Computed values

Compound & Space group & Method & Result \\
\hline
CsCa(CO3)2 & C2/c & r²SCAN & product of resistivity and electron mean free path along the least favourable axis 233 ×10⁻¹⁶ Ω m²; spin polarisation of the current -100 % \\
AuMo6Te6 & C2 & r2SCAN+rVV10 & product of resistivity and electron mean free path along the least favourable axis 107 ×10⁻¹⁶ Ω m² \\